We ran r2SCAN meta-GGA on the (101) surface plane of tetragonal Ni16Ta6Ge3Si4 (No. 139) (non-spin-polarized) and found that its γ_surf is 2.32 J m⁻². We ran r2SCAN+rVV10 on the (011) surface plane of monoclinic Sn2TeS (No. 11) and found that its γ_surf is 0.40 J m⁻².